PBEsol with a finer k-mesh on r2SCAN+rVV10 geometries run on short-circuited metal-insulator-metal stack (metal: Mo(110), insulator: wurtzite Al0.67Sc0.33N(0001)), 8 cation planes thick, ordered alloy with zigzag chains of the rarer cation, bcc Mo strained to fit the film, single domain, with 1/3 F added for each outermost cation at its top interface, polarized toward the top interface (remark: not checked against measurements; includes any change in the interface's reconstruction) finished: energy change from the stoichiometric interface (relative to F2 at 0 K, uncorrected) = -3.52 eV per F added